Simulation summary

compound & symmetry & case & functional & remark & result \\
\hline
TiO2 & P42/mnm & cleavage on the (111) plane, rutile-type structure, a corrugated cut whose sides interlock by 0.24 Å, with O outermost on both sides & r2SCAN meta-GGA & - & longitudinal elastic constant normal to the plane 462 GPa \\
one S atom on free-standing monolayer h-BN with a single B vacancy & - & - & rev-vdW-DF2 on r2SCAN+rVV10 geometries & r2SCAN+rVV10 missed the one such barrier measured; partly strain, at r2SCAN+rVV10's lattice constant & TS energy for crossing the sheet (free-atom reference) -4.16 eV; relative energy of the penetration transition state, pristine-sheet adatom reference -3.18 eV \\
substrate-free cubic CeO$_{2}$ film (Fm-3m fluorite phase, (111) orientation, 6 cation layers) & - & 1 × 2 lateral supercell, no passivation, Gd_Ce ×2 and V_O ×1 per 102 Å² cell, dopants in the outermost cation plane & r2SCAN on r2SCAN+rVV10 geometries & not checked against measurements & solution energy (taking up bixbyite Gd2O3 and giving off fluorite CeO2) 0.236 eV per Gd; change in vacuum-level offset upon doping (face nearer the dopants minus far face) -0.31 eV \\
formation of Si(N(CH$_{3}$)$_{2}$)(OCH$_{3}$)$_{3}$ and SiH$_{3}$OCH$_{3}$ from Si(OCH$_{3}$)$_{4}$ and SiH$_{3}$N(CH$_{3}$)$_{2}$ by gas-phase ligand exchange & - & - & ωB97M-V//ωB97X-D3(BJ) & - & quantum tunnelling correction factor at 100 °C from the Eckart model for the highest transition state 1; quantum tunnelling correction factor at 200 °C from the Eckart model for the highest transition state 1; quantum tunnelling correction factor at 300 °C from the Eckart model for the highest transition state 1; quantum tunnelling correction factor at 400 °C from the Eckart model for the highest transition state 1 \\